Calculations on TaNbC2 (11-20) (space group P-6m2) (4.5 Å film) with DFT (PBEsol) yield a workfunction of 3.98 eV. Calculations on the As_Pb defect (next to 1 C) in a sheet of Pb3Si2C3 (16.7% As) with DFT (PBEsol) (remark: doubtful) yield a workfunction of 3.93 eV. Calculations on a (10-10) film of MnPdGe (about 10 Å thick, with Pt for the outermost Pd) with r2SCAN meta-GGA yield a workfunction of 4.69 eV. With r2SCAN meta-GGA, we obtain for HfZr3N4 (1 0 0) (space group Imm2) (4.7 Å film) a workfunction of 3.73 eV. Calculations on PdNiGe2 (1 1 0) (space group Pmm2) (4.8 Å film) with DFT-LDA yield a workfunction of 4.97 eV. Calculations on the (001) surface of HfTiSi4 (space group P2/c) (9.0 Å film) with DFT (PBEsol) yield a workfunction of 4.71 eV. Calculations on TiTaCAl (11-20) (space group R3m) (4.6 Å film) with DFT (PBE) yield a workfunction of 3.80 eV. Calculations on hcp copper (0001) (19.1 Å film) with rSCAN yield a workfunction of 4.91 eV. Experimentally, Cu (Fm-3m) has a work function of 4.7 eV (photoelectric). With DFT (PBE), we obtain for V2FePd (1 1 0) (space group P4/mmm) (3.8 Å film) (remark: doubtful) a workfunction of 4.50 eV. Calculations on Ni2GeSi (1 0 0) (space group P21) (4.6 Å film) with DFT (PBEsol) yield a workfunction of 4.65 eV. Calculations on WMo (1 0 0) (space group Cmmm) (7.9 Å film) with DFT (PBE) yield a workfunction of 3.42 eV. Calculations on the (11-20) surface of NbP (space group P-6m2) (8.2 Å film) with r2SCAN meta-GGA yield a workfunction of 4.00 eV. With DFT (PBEsol), we obtain for Cu2HfP2 (10-11) (space group P-3m1) (8.6 Å film) a workfunction of 5.27 eV. Calculations on FeCo4 (1 0 0) (space group C2/m) (3.6 Å film) with DFT (PBEsol) yield a workfunction of 4.76 eV. With DFT-LDA, we obtain for L10 NiFe (1 1 0) (8.7 Å film) a workfunction of 4.67 eV. With DFT (PBE), we obtain for L12 Ni3Mn (1 1 1) (space group Pm-3m) (8.1 Å film) a workfunction of 4.81 eV. Calculations on the (0 0 1) face of cobalt disulfide (CoS2) (space group Pa-3) (8.1 Å film) with DFT (PBEsol) yield a workfunction of 4.87 eV. Calculations on CuAuSn (0 0 1) (space group I4/mmm) (12.8 Å film) with DFT (PBEsol) yield a workfunction of 4.61 eV. With DFT (PBEsol), we obtain for CoPtGeSi (1 0 0) (space group Pmn21) (7.0 Å film) a workfunction of 4.81 eV. With DFT (PBEsol), we obtain for a neutral Hf vacancy in a sheet of HfS2 (36-atom cell) a workfunction of 6.49 eV. Calculations on the (10-10) surface of ZrTiN2 (space group R-3m) (3.6 Å film) with DFT (PBE) yield a workfunction of 3.70 eV. With DFT-LDA, we obtain for C54 titanium digermanide (0 0 1) (8.7 Å film) a workfunction of 4.37 eV. With DFT (PBE), we obtain for HfZrC2 (11-20) (space group R-3m) (9.8 Å film) a workfunction of 3.41 eV. Calculations on γ-Nb4N3 (1 0 0) (6.5 Å film) with DFT (PBEsol) yield a workfunction of 3.41 eV.